Simulation summary

With HISS, we obtain for interstitial O near the interface of amorphous Al2O3 on amorphous InGaZn4O7 (2.5 Å into the amorphous InGaZn4O7 from interface 2, bonded to 3 In at charge 0, bonded to 3 In at charge -2) (remark: one site in one model; includes a wider rearrangement of the stack; the defect moves or rebonds away from this site; not converged with the cell's size; the same calculation in HSE06 missed its lab check) a (0/-2) charge transition level above the a-InGaZn₄O₇ VBM of 2.40 eV.